Simulation summary

formula, system, theory, remark, result
bare Cu(111), "ordered monolayer of the alcohol C8H18O (R-OH → RO* + ½ H2, R = octyl), 3.64 molecules per nm², 1 per cell", rev-vdW-DF2, this kind of calculation missed its lab check; such changes were mostly too negative, ΔΦ -1.51 eV
W(110) (clean surface), "ordered monolayer of the alcohol C8H18O (R-OH → RO* + ½ H2, R = octyl), 4.72 molecules per nm², 1 per cell", rev-vdW-DF2, this kind of calculation missed its lab check; such changes were mostly too negative, ΔΦ -2.36 eV
bare Mo(110), "ordered monolayer of the thiol C11H22S (R-SH → RS* + ½ H2, R = undec-10-enyl), 4.77 molecules per nm², 1 per cell", optB88-vdW on rev-vdW-DF2 geometries, this kind of calculation missed its lab check; such changes were mostly too negative; noisy by about 0.05 eV, ΔΦ -1.65 eV
clean α-Al2O3(0001) surface, "ordered monolayer of the thiol C11H25NS (R-SH → RS* + H*, R = 11-aminoundecyl, H* on a surface anion), 2.56 molecules per nm², 1 per cell", r²SCAN+rVV10 on rev-vdW-DF2 geometries, this kind of calculation missed its lab check; such changes were mostly too negative, Φ_coated − Φ_uncoated (step in E_vac at zero band bending) -0.13 eV
bare (-111)-oriented monoclinic HfO2 surface, "ordered monolayer of the phosphonic acid C6H6F9O3P (R-PO(OH)2 → RPO3H* + H*, R = 1H,1H,2H,2H-perfluorohexyl, H* on a surface anion), 2.29 molecules per nm², 1 per cell", BEEF-vdW on rev-vdW-DF2 geometries, "this kind of calculation missed its lab check; such changes were mostly too negative; protons moved, so the layer isn't quite the equation's product", Φ_coated − Φ_uncoated (step in E_vac at zero band bending) 0.11 eV